Simulation summary

DFT-r2SCAN run on LaPd2Ga5 (Immm) finished: cell volume per atom = 18.5 A^3/atom
DFT-r2SCAN run on MgMn6As4 (P-6m2) finished: cell volume per atom = 16.4 A^3/atom